Task: estimate the linear response in r2SCAN result for Hf3Mo2ReGe3 (Amm2, no. 38).
Answer: EPC constant λ calculated with r2SCAN 1.05

Q: What does linear response in r2SCAN give for BaAlSi (P-6m2, no. 187)?
A: The EPC constant λ calculated with r2SCAN is 0.73.

Q: What does linear response in r2SCAN give for Ti2InC (P63/mmc)?
A: The EPC constant λ calculated with r2SCAN is 0.13.

Q: What does linear response in r2SCAN give for LiTa2S4 (P-3m1)?
A: The EPC constant λ calculated with r2SCAN is 0.66.

Q: What does linear response in r2SCAN give for TiSiTe (P4/nmm, no. 129)?
A: The EPC constant λ calculated with r2SCAN is 0.18.

Q: What does linear response in r2SCAN give for Zr3HgAl (Cmmm)?
A: The EPC constant λ calculated with r2SCAN is 0.50.

Task: estimate the linear response in r2SCAN result for LiSn2As2 (R-3m, no. 166).
Answer: EPC constant λ calculated with r2SCAN 0.80

Q: What does linear response in r2SCAN give for Zr6RuPbSe (P-6, no. 174)?
A: The EPC constant λ calculated with r2SCAN is 0.61.

Q: What does linear response in r2SCAN give for Lu2RuZn (P4/mmm, no. 123)?
A: The EPC constant λ calculated with r2SCAN is 0.40.

Q: What does linear response in r2SCAN give for rocksalt ZrN (Fm-3m, no. 225)?
A: The EPC constant λ calculated with r2SCAN is 0.84.
Experiment gives it an electron–phonon coupling constant of 0.67.

Q: What does linear response in r2SCAN give for KNb2B2O2 (R-3m, no. 166)?
A: The EPC constant λ calculated with r2SCAN is 0.34.

Q: What does linear response in r2SCAN give for RbK7ZnSn (P3m1, no. 156)?
A: The EPC constant λ calculated with r2SCAN is 0.11.